DFT results

[DFT-HSE06] C2SiZr (space group #186): calculated smallest direct gap = 1.354 eV
[MACE-MPA-0+D3(BJ) (machine-learned potential)] O11SbScTi4 (space group #8): volume = 12 Å³ per atom
[rVV10] Se6SnTiZr (space group #146): energy of formation = -0.8 eV per atom
[DFT-PBEsol] MgNiO2 (space group #141), -1% (001) biaxial strain (remark: not the ground state): volume = 9 Å³ per atom
[DFT-HSE06] Mo3Te8W (space group #44), -1.5% (010) biaxial strain: calculated smallest direct gap = 1.302 eV
[DFT (LDA)] AsAuSr (space group #194) (remark: doubtful: differences from other cells or methods may come from unequal k-meshes, smearings or other settings): lowest optical phonon at the zone centre (negative if imaginary) = 45.50 cm⁻¹
[rSCAN] beta-GaS (space group P63/mmc), +1.12% shear strain between [1-100] and [11-20]: calculated band gap = 2.0 eV [experiment: unstrained GaS (P63/mmc): band gap = 2.5 eV]
[PET-OMAD-S (machine-learned potential)] AuIn2Zn (space group #194): elastic constant C11 = 78.89 GPa, elastic constant C12 = 90.28 GPa, elastic constant C13 = 41.24 GPa, elastic constant C33 = 55.72 GPa, elastic constant C44 = -4.95 GPa